At the HSE06 on r2SCAN+rVV10 geometries level, the 180° domain wall on (010) in polar orthorhombic (Pca21) Hf0.75Zr0.25O2 (with the tetragonal pattern reversed and the polar layers in register, which is locally Pbca, cations ordered with one Zr in each 12-atom cell) (remark: not checked against measurements) shows a domain-wall energy of -13.9 mJ/m² and a barrier for the whole wall to move one step with oxygen crossing the cation plane of 272.5 mJ/m². According to r2SCAN+rVV10, a 180° ferroelectric domain wall lying in the (11-20) plane of wurtzite AlN ({11-20} inversion domain boundary, biaxially strained by -1% in the plane normal to [0001]) (remark: not checked against measurements) has a domain-wall energy of 314.5 mJ/m², a domain-wall migration barrier per unit area of 338.4 mJ/m², a depinning field for rigid motion of the whole domain wall at 0 K of 30 MV/cm and a ΔP between the adjacent domains of 279.4 μC/cm2. At the r²SCAN level, a 180° ferroelectric domain wall lying in the (11-20) plane of wurtzite BN (armchair boundary between domains of opposite polarity) (remark: not checked against measurements) shows a domain-wall energy of 926 mJ/m², a domain-wall migration barrier per unit area of 965.2 mJ/m² and a ΔP between the adjacent domains of 425.5 μC/cm2. At the r2SCAN+rVV10 level, the 180° domain wall on (10-10) in wurtzite Al0.833Mg0.083Hf0.083N (the zigzag inversion boundary IDB*, one random arrangement of 216 sites) (remark: not checked against measurements) shows a domain-wall energy of 214 mJ/m². At the LDA on r2SCAN+rVV10 geometries level, a 180° ferroelectric domain wall lying in the (10-10) plane of wurtzite Al0.833Ca0.083Si0.083N (zigzag inversion domain boundary (IDB*), single random configuration of 216 sites) (remark: not checked against measurements) shows a domain-wall energy of 247 mJ/m² and an average Peierls-type barrier for one-step motion of a flat domain wall of 515 mJ/m². At the r2SCAN+rVV10 level, a 180° ferroelectric domain wall lying in the (11-20) plane of wurtzite ZnSe ({11-20} inversion domain boundary, biaxially strained by +3% in the plane normal to [0001]) (remark: not checked against measurements) shows a domain-wall energy of 133.9 mJ/m², a domain-wall migration barrier per unit area of 107.8 mJ/m² and a ΔP between the adjacent domains of 109.5 μC/cm2. At the r2SCAN on r2SCAN+rVV10 geometries level, a 180° ferroelectric domain wall lying in the (11-20) plane of wurtzite Al0.833Yb0.167N ((11-20) armchair IDB, one 240-site random-alloy cell) (remark: not checked against measurements) shows a domain-wall energy of 252 mJ/m² and an average Peierls-type barrier for one-step motion of a flat domain wall of 251 mJ/m². According to HSE06 on r2SCAN+rVV10 geometries, the 180° domain wall on (31-40) in wurtzite CdS (an IDB* with a kink every 3½ cells, whose step moves those kinks) (remark: not checked against measurements) has a domain-wall energy of 104.7 mJ/m² and a domain-wall migration barrier per unit area of 45.7 mJ/m². According to PBEsol on r2SCAN+rVV10 geometries, a 180° ferroelectric domain wall lying in the (11-20) plane of wurtzite Al0.583Mg0.208Hf0.208N ((11-20) armchair IDB, one 240-site random-alloy cell) (remark: not checked against measurements) has a domain-wall energy of 218 mJ/m² and an average Peierls-type barrier for one-step motion of a flat domain wall of 147 mJ/m². At the r²SCAN level, the 180° domain wall on (010) in polar orthorhombic (Pca21) ZrO2 (under a biaxial strain of -2% in the two directions perpendicular to the polar axis, with the tetragonal pattern kept and the polar layers in register) (remark: not checked against measurements) shows a domain-wall energy of 323.5 mJ/m², a wall-migration barrier for the entire wall advancing one step, each O staying in its own cation tetrahedron of 37.9 mJ/m² and a polarization jump across the domain wall, O kept within its cation tetrahedron of 118.0 μC/cm2. At the HSE06 on r2SCAN+rVV10 geometries level, the 180° domain wall on (11-20) in wurtzite MgTe (the armchair inversion boundary, at +3% biaxial strain across the polar axis) (remark: not checked against measurements) shows a domain-wall energy of 55 mJ/m² and a domain-wall migration barrier per unit area of 65.0 mJ/m². At the LDA on r2SCAN+rVV10 geometries level, the 180° domain wall on (110) in polar orthorhombic (Pca21) HfO2 (with the tetragonal pattern kept and the polar layers shifted by half a cell) (remark: not checked against measurements) shows a domain-wall energy of 471.1 mJ/m² and a wall-migration barrier for the entire wall advancing one step, each O staying in its own cation tetrahedron of 44.5 mJ/m². According to GGA-PBEsol, a 180° ferroelectric domain wall lying in the (31-40) plane of wurtzite ZnO (IDB* with kinks 3.5 u.c. apart, migration step = shift of the existing kinks, -1% biaxial strain ⊥ c) (remark: not checked against measurements) has a domain-wall energy of 190.8 mJ/m², a domain-wall migration barrier per unit area of 72.9 mJ/m² and a ΔP between the adjacent domains of 179.2 μC/cm2. According to PBEsol on r2SCAN+rVV10 geometries, the 180° domain wall on (11-20) in R3c Li0.841Na0.159NbO3 (the Y wall, one random arrangement of 220 sites) (remark: not checked against measurements) has a domain-wall energy of 134 mJ/m² and an average Peierls-type barrier for one-step motion of a flat domain wall of 26 mJ/m². According to LDA on r2SCAN+rVV10 geometries, the 180° domain wall on (10-10) in wurtzite ZnS (the zigzag inversion boundary IDB*, at +4% biaxial strain across the polar axis) (remark: not checked against measurements) has a domain-wall energy of 125.7 mJ/m² and a domain-wall migration barrier per unit area of 208.9 mJ/m². At the PBEsol on r2SCAN+rVV10 geometries level, a 180° ferroelectric domain wall lying in the (11-20) plane of wurtzite Al0.583Sc0.417N ((11-20) armchair IDB, one 240-site random-alloy cell) (remark: not checked against measurements) shows a domain-wall energy of 166 mJ/m² and an average Peierls-type barrier for one-step motion of a flat domain wall of 121 mJ/m².